Calculated properties

r²SCAN run on Ti5Co3 in P63/mcm, neutral Ti self-interstitial (Ti_{i}), 32-site supercell, μ_Co at the Co-rich limit finished: E_form = 1.7 eV
r²SCAN+SOC run on L12 TiIr3, (311)-oriented surface, 6.9 Å slab finished: density of states within about 0.2 eV of the Fermi energy = 0.935 states/eV per atom
PET-OMat-S (machine-learned potential) run on Fe2Co5Ni2Pd3 in C2/m finished: volume = 12 Å3/atom
r²SCAN run on LaTl5S4 in C2/m finished: formation enthalpy = -1.0 eV atom⁻¹
r²SCAN+SOC run on CsCl-type CoSi in Pm-3m finished: density of states within about 0.4 eV of the Fermi energy = 0.510 states/eV per atom, maximum site-projected spin moment = 0.936 μ_B, largest absolute orbital contribution to an atom's magnetic moment = 0.017 μ_B
GGA-PBEsol run on Ga5Al2As6Sb in R3m, neutral Sb interstitial, 42-atom cell (remark: doubtful: it relaxed to a cell whose proportions differ from the given one's by over 8%) finished: total spin magnetic moment of the cell = 0.500 μ_B, maximum site-projected spin moment = 0.089 μ_B
GGA-PBEsol run on V3CrAl2C2 in P3m1, (11-20) surface, 5.7 Å film finished: density of states within about 0.2 eV of the Fermi energy = 0.689 states/eV per atom, spin polarisation of the electronic states near the Fermi level = 14.58 %, maximum site-projected spin moment = 1.654 μ_B
LDA run on TaS2 in Cmcm finished: calculated band gap = 0.0 eV
LDA run on CaLa2Cu4Si4 in Immm, neutral La-on-Cu antisite defect (La_{Cu}) (4-fold site), 33-atom host supercell finished: density of states within about 0.4 eV of the Fermi energy = 0.480 states/eV per atom
vdW-DF3-opt2 run on Y5Ge3 in P63/mcm, Sb substituting for Ge, 1 in 12 finished: density of states within about 0.4 eV of the Fermi energy = 0.657 states/eV per atom
rMS-RPBEl run on Y3Ag3Ga8 in C2/m, Lu replacing Y (Lu_{Y}) (17-fold site), sublattice concentration 1/6 (remark: doubtful: it includes the strain energy of another functional's geometry) finished: ΔE_sub = 0.4 eV
HSE run on Ba2ZnSi2O7 in C2/c finished: calculated width of the largest electronic gap close to EF = 5.890 eV, calculated gap between the highest occupied and lowest unoccupied levels = 5.890 eV
B3LYP run on Cs2InBr5 in P4/mmm finished: single-crystal elastic constant C44 = 1.66 GPa, Hill-averaged Poisson ratio = 0.315, polycrystalline longitudinal sound velocity = 1.832 km/s, polycrystalline shear wave velocity = 0.952 km/s, Debye temperature derived from elastic moduli = 88.56 K
r²SCAN run on FeGa5 in I4/mcm, Zn substituting for Ga (2-fold site), 1 in 20 finished: density of states within about 0.4 eV of the Fermi energy = 0.409 states/eV per atom, spin polarisation of the electronic states near the Fermi level = -21.54 %, maximum site-projected spin moment = 1.795 μ_B
GGA-PBEsol run on MgAgF4 in P21/c, neutral F-site vacancy (V_{F}) (3-fold site), supercell size: 24 atoms, reference: pure elements finished: E_form = 2.0 eV
r²SCAN run on Nb6MnRh in Pm-3, neutral Rh-site vacancy (V_{Rh}), 32-atom host supercell finished: density of states within about 0.4 eV of the Fermi energy = 0.978 states/eV per atom